Simulation summary

With harmonic transition-state theory on optB88-vdW//rev-vdW-DF2, we obtain for the reaction NH₃* + I* → NH₂* + HI* on the Al/Ir-terminated IrAl(110) surface (remark: the same calculation in rev-vdW-DF2 missed its lab check on barriers) a log10 of the forward rate constant in site⁻¹ s⁻¹ at 200 °C and unit coverages of -4.0, a log10 of the forward rate constant in site⁻¹ s⁻¹ at 300 °C and unit coverages of -1.3, a log10 of the forward rate constant in site⁻¹ s⁻¹ at 400 °C and unit coverages of 0.7 and a log10 of the reverse reaction rate per site in s⁻¹ at unit coverages and 300 °C of 11.3. With harmonic transition-state theory on r2SCAN+rVV10//rev-vdW-DF2, we obtain for the conversion of adsorbed CH₃C(O)CHC(CH₂)O and adsorbed oxygen into adsorbed CH₂C(O)CHC(CH₂)O and adsorbed OH on Ru(0001) (remark: the same calculation in rev-vdW-DF2 missed its lab check on barriers; the barrier may be too low, as DFT didn't follow the whole path) a log10 of the forward rate constant in site⁻¹ s⁻¹ at 200 °C and unit coverages of -1.1, a log10 of the forward rate constant in site⁻¹ s⁻¹ at 300 °C and unit coverages of 1.3, a log10 of the forward rate constant in site⁻¹ s⁻¹ at 400 °C and unit coverages of 3.0 and a log10 of the reverse reaction rate per site in s⁻¹ at unit coverages and 300 °C of 2.9. Calculations on the reaction Rh(Cp)* + O* → Rh* + cyclo[CH(O)CHCHCHCH]* on Rh(211) with harmonic transition-state theory on rev-vdW-DF2 (remark: this method missed its lab check on barriers; the saddle is only one stage's, and another may be higher; a much lower path may exist; DFT didn't follow the whole path) yield a log10 of the forward rate constant in site⁻¹ s⁻¹ at 200 °C and unit coverages of -11.0, a log10 of the forward rate constant in site⁻¹ s⁻¹ at 300 °C and unit coverages of -6.8, a log10 of the forward rate constant in site⁻¹ s⁻¹ at 400 °C and unit coverages of -3.8 and a log10 of the reverse reaction rate per site in s⁻¹ at unit coverages and 300 °C of 3.1. Calculations on MoO(C₂H₄)Cl₃* dissociation into MoOCl₃* and C₂H₄* on Mo(110) with harmonic transition-state theory on RPBE//rev-vdW-DF2 (remark: only an estimate, as no saddle converged) yield a base-10 logarithm of the forward reaction rate constant in s⁻¹ at 200 °C of 4.3, a base-10 logarithm of the forward reaction rate constant in s⁻¹ at 300 °C of 6.1, a base-10 logarithm of the forward reaction rate constant in s⁻¹ at 400 °C of 7.4 and a log10 of the reverse reaction rate per site in s⁻¹ at unit coverages and 300 °C of 0.9. With harmonic transition-state theory on optB88-vdW//rev-vdW-DF2, we obtain for the reaction Al(N(CH3)2)2* → Al(N(CH3)2)* + N(CH3)2* on Al-terminated γ-TiAl(110) (remark: the same calculation in rev-vdW-DF2 missed its lab check on barriers) a base-10 logarithm of the forward reaction rate constant in s⁻¹ at 200 °C of 2.6, a base-10 logarithm of the forward reaction rate constant in s⁻¹ at 300 °C of 4.7, a base-10 logarithm of the forward reaction rate constant in s⁻¹ at 400 °C of 6.2 and a log10 of the reverse reaction rate per site in s⁻¹ at unit coverages and 300 °C of 10.2. With harmonic transition-state theory on optB88-vdW//rev-vdW-DF2, we obtain for the dissociation of adsorbed CH₂CN into adsorbed CHCN and H on W(110) (remark: the same calculation in rev-vdW-DF2 missed its lab check on barriers) a base-10 logarithm of the forward reaction rate constant in s⁻¹ at 200 °C of 4.8, a base-10 logarithm of the forward reaction rate constant in s⁻¹ at 300 °C of 6.2, a base-10 logarithm of the forward reaction rate constant in s⁻¹ at 400 °C of 7.2 and a log10 of the reverse reaction rate per site in s⁻¹ at unit coverages and 300 °C of 4.0. Calculations on the dissociation step *CCN → *CN + *C on the (111) facet of Al₃Sc terminated by both Al and Sc with harmonic transition-state theory on RPBE//rev-vdW-DF2 yield a base-10 logarithm of the forward reaction rate constant in s⁻¹ at 200 °C of -4.5, a base-10 logarithm of the forward reaction rate constant in s⁻¹ at 300 °C of -1.4 and a base-10 logarithm of the forward reaction rate constant in s⁻¹ at 400 °C of 0.8. Calculations on the conversion of adsorbed CH₂CHCH and adsorbed oxygen into adsorbed CH₂CHC and adsorbed OH on Ir(211) with harmonic transition-state theory on r2SCAN+rVV10//rev-vdW-DF2 (remark: the same calculation in rev-vdW-DF2 missed its lab check on barriers; a much lower path may exist) yield a log10 of the forward rate constant in site⁻¹ s⁻¹ at 200 °C and unit coverages of -6.3, a log10 of the forward rate constant in site⁻¹ s⁻¹ at 300 °C and unit coverages of -3.0, a log10 of the forward rate constant in site⁻¹ s⁻¹ at 400 °C and unit coverages of -0.6 and a log10 of the reverse reaction rate per site in s⁻¹ at unit coverages and 300 °C of -4.2. Calculations on NH₂NH* → NH₂N* + H* on Hf/N-terminated HfN(100) with harmonic transition-state theory on rev-vdW-DF2 (remark: this method missed its lab check on barriers; the program warned about an electronic state) yield a base-10 logarithm of the forward reaction rate constant in s⁻¹ at 200 °C of -5.3, a base-10 logarithm of the forward reaction rate constant in s⁻¹ at 300 °C of -2.2, a base-10 logarithm of the forward reaction rate constant in s⁻¹ at 400 °C of 0.0 and a log10 of the reverse reaction rate per site in s⁻¹ at unit coverages and 300 °C of 2.1. Calculations on the dissociation of adsorbed CH₃CO into adsorbed CH₃C and adsorbed O on the Ru/Si-terminated (110) surface of CsCl-type RuSi with harmonic transition-state theory on RPBE//rev-vdW-DF2 yield a base-10 logarithm of the forward reaction rate constant in s⁻¹ at 200 °C of -3.6, a base-10 logarithm of the forward reaction rate constant in s⁻¹ at 300 °C of -0.9, a base-10 logarithm of the forward reaction rate constant in s⁻¹ at 400 °C of 1.0 and a log10 of the reverse reaction rate per site in s⁻¹ at unit coverages and 300 °C of 1.3. With harmonic transition-state theory on r2SCAN+rVV10//rev-vdW-DF2, we obtain for (CH₃)₃CNH(ads) → (CH₃)₃CN(ads) + H(ads) on hexagonal MoSi₂(101̄1) (Si termination) (remark: the same calculation in rev-vdW-DF2 missed its lab check on barriers) a base-10 logarithm of the forward reaction rate constant in s⁻¹ at 200 °C of 3.3, a base-10 logarithm of the forward reaction rate constant in s⁻¹ at 300 °C of 5.1, a base-10 logarithm of the forward reaction rate constant in s⁻¹ at 400 °C of 6.4 and a log10 of the reverse reaction rate per site in s⁻¹ at unit coverages and 300 °C of 4.4. With harmonic transition-state theory on rev-vdW-DF2, we obtain for cyclo[C(CH₂CH₃)CH₂CH₂CH₂CH₂]* → cyclo[C(CH₂CH₃)CH₂CH₂CH₂CH]* + H* on Ni(111) (remark: this method missed its lab check on barriers) a base-10 logarithm of the forward reaction rate constant in s⁻¹ at 200 °C of 11.0, a base-10 logarithm of the forward reaction rate constant in s⁻¹ at 300 °C of 11.3, a base-10 logarithm of the forward reaction rate constant in s⁻¹ at 400 °C of 11.6 and a log10 of the reverse reaction rate per site in s⁻¹ at unit coverages and 300 °C of 5.1. With harmonic transition-state theory on optB88-vdW//rev-vdW-DF2, we obtain for the reaction RhCp(CO)2* → Rh(cyclo[CCHCHCHCH])(CO)2* + H* on Al/Rh-terminated RhAl(110) (remark: the same calculation in rev-vdW-DF2 missed its lab check on barriers) a base-10 logarithm of the forward reaction rate constant in s⁻¹ at 200 °C of 4.8, a base-10 logarithm of the forward reaction rate constant in s⁻¹ at 300 °C of 6.2, a base-10 logarithm of the forward reaction rate constant in s⁻¹ at 400 °C of 7.2, a log10 of the reverse reaction rate per site in s⁻¹ at unit coverages and 300 °C of 4.6 and a log10 of the reaction probability per gas-surface collision at 300 °C of 0.0. Calculations on CoCl₂* → CoCl* + Cl* on Co/Si-terminated CoSi₂(110) with harmonic transition-state theory on r2SCAN+rVV10//rev-vdW-DF2 (remark: the same calculation in rev-vdW-DF2 missed its lab check on barriers; it probably has a faster way to split) yield a base-10 logarithm of the forward reaction rate constant in s⁻¹ at 200 °C of 12.6, a base-10 logarithm of the forward reaction rate constant in s⁻¹ at 300 °C of 12.8, a base-10 logarithm of the forward reaction rate constant in s⁻¹ at 400 °C of 12.9, a log10 of the reverse reaction rate per site in s⁻¹ at unit coverages and 300 °C of 3.4 and a log10 of the reaction probability per gas-surface collision at 300 °C of 0.0. With harmonic transition-state theory on RPBE//rev-vdW-DF2, we obtain for the conversion of adsorbed CH₃CN and adsorbed oxygen into adsorbed CH₂CN and adsorbed OH on Cu(111) (remark: a lower minimum lies just before the saddle) a log10 of the forward rate constant in site⁻¹ s⁻¹ at 200 °C and unit coverages of 8.6, a log10 of the forward rate constant in site⁻¹ s⁻¹ at 300 °C and unit coverages of 9.1 and a log10 of the forward rate constant in site⁻¹ s⁻¹ at 400 °C and unit coverages of 9.5. Calculations on the reaction Al(dmap)(CH3)2* → Al(CH3)2* + dmap* on Al/Ni-terminated NiAl(110) (dmap: 1-dimethylamino-2-propoxide) with harmonic transition-state theory on rev-vdW-DF2 (remark: this method missed its lab check on barriers; DFT didn't follow the whole path) yield a base-10 logarithm of the forward reaction rate constant in s⁻¹ at 200 °C of 0.7, a base-10 logarithm of the forward reaction rate constant in s⁻¹ at 300 °C of 3.0, a base-10 logarithm of the forward reaction rate constant in s⁻¹ at 400 °C of 4.7, a log10 of the reverse reaction rate per site in s⁻¹ at unit coverages and 300 °C of 4.9 and a log10 of the reaction probability per gas-surface collision at 300 °C of -3.3. With harmonic transition-state theory on RPBE//rev-vdW-DF2, we obtain for surface decomposition of SiClI* to SiCl* + I* on the Si termination of TiSi₂(111) in the C54 phase a base-10 logarithm of the forward reaction rate constant in s⁻¹ at 200 °C of 6.9, a base-10 logarithm of the forward reaction rate constant in s⁻¹ at 300 °C of 7.9, a base-10 logarithm of the forward reaction rate constant in s⁻¹ at 400 °C of 8.6 and a log10 of the reverse reaction rate per site in s⁻¹ at unit coverages and 300 °C of 7.6. With harmonic transition-state theory on rev-vdW-DF2, we obtain for the reaction AlCpCl* → Al(Cp)* + Cl* on Al-terminated θ-CuAl2(001) (remark: this method missed its lab check on barriers) a base-10 logarithm of the forward reaction rate constant in s⁻¹ at 200 °C of 5.9, a base-10 logarithm of the forward reaction rate constant in s⁻¹ at 300 °C of 6.7, a base-10 logarithm of the forward reaction rate constant in s⁻¹ at 400 °C of 7.3 and a log10 of the reverse reaction rate per site in s⁻¹ at unit coverages and 300 °C of 7.7. With harmonic transition-state theory on r2SCAN+rVV10//rev-vdW-DF2, we obtain for the elementary step SiCl₂F₂* + * → SiClF₂* + Cl* on NbSi₂(101̄2) with Si termination (remark: the same calculation in rev-vdW-DF2 missed its lab check on barriers) a base-10 logarithm of the forward reaction rate constant in s⁻¹ at 200 °C of 7.2, a base-10 logarithm of the forward reaction rate constant in s⁻¹ at 300 °C of 8.1, a base-10 logarithm of the forward reaction rate constant in s⁻¹ at 400 °C of 8.7, a log10 of the reverse reaction rate per site in s⁻¹ at unit coverages and 300 °C of -0.2 and a log10 of the reaction probability per gas-surface collision at 300 °C of -5.4. Calculations on the RuCl₂(CO)₃* + AlH₃* → RuCl(CO)₃* + AlH₃Cl* step on the (100) surface of RuAl with Al termination with harmonic transition-state theory on r2SCAN+rVV10//rev-vdW-DF2 (remark: the same calculation in rev-vdW-DF2 missed its lab check on barriers; no saddle, as the path falls straight to the products) yield a log10 of the forward rate constant in site⁻¹ s⁻¹ at 200 °C and unit coverages of 9.6, a log10 of the forward rate constant in site⁻¹ s⁻¹ at 300 °C and unit coverages of 10.1, a log10 of the forward rate constant in site⁻¹ s⁻¹ at 400 °C and unit coverages of 10.4 and a log10 of the reverse reaction rate per site in s⁻¹ at unit coverages and 300 °C of 0.7. Calculations on the reaction Ta(CH3O)3(NH3)* → Ta(CH3O)3(NH2)* + H* on N-terminated ε-TaN(10-11) with harmonic transition-state theory on rev-vdW-DF2 (remark: this method missed its lab check on barriers) yield a base-10 logarithm of the forward reaction rate constant in s⁻¹ at 200 °C of 11.0, a base-10 logarithm of the forward reaction rate constant in s⁻¹ at 300 °C of 11.6, a base-10 logarithm of the forward reaction rate constant in s⁻¹ at 400 °C of 12.0 and a log10 of the reverse reaction rate per site in s⁻¹ at unit coverages and 300 °C of -4.6. Calculations on the elementary step MoNBr₃* → MoNBr₂* + Br* on β-Mo₂N(001) (Mo/N termination) with harmonic transition-state theory on rev-vdW-DF2 (remark: this method missed its lab check on barriers; the barrier may be far too high, as the path may not begin at the reactant's lowest pose) yield a base-10 logarithm of the forward reaction rate constant in s⁻¹ at 200 °C of 9.1, a base-10 logarithm of the forward reaction rate constant in s⁻¹ at 300 °C of 9.7, a base-10 logarithm of the forward reaction rate constant in s⁻¹ at 400 °C of 10.1 and a log10 of the reverse reaction rate per site in s⁻¹ at unit coverages and 300 °C of 8.5. With harmonic transition-state theory on RPBE//rev-vdW-DF2, we obtain for the reaction Al(N(CH3)2)I* → Al(N(CH3)2)* + I* on Al-terminated Al3Ta(110) a base-10 logarithm of the forward reaction rate constant in s⁻¹ at 200 °C of 5.3, a base-10 logarithm of the forward reaction rate constant in s⁻¹ at 300 °C of 6.5, a base-10 logarithm of the forward reaction rate constant in s⁻¹ at 400 °C of 7.4 and a log10 of the reverse reaction rate per site in s⁻¹ at unit coverages and 300 °C of 11.9. With harmonic transition-state theory on RPBE//rev-vdW-DF2, we obtain for SiHN(C(CH₃)(NCH₃))(CH₃)* → SiN(C(CH₃)(NCH₃))(CH₃)* + H* on the Co/Si-terminated CoSi(100) surface a base-10 logarithm of the forward reaction rate constant in s⁻¹ at 200 °C of 9.3, a base-10 logarithm of the forward reaction rate constant in s⁻¹ at 300 °C of 10.0, a base-10 logarithm of the forward reaction rate constant in s⁻¹ at 400 °C of 10.5 and a log10 of the reverse reaction rate per site in s⁻¹ at unit coverages and 300 °C of 13.1.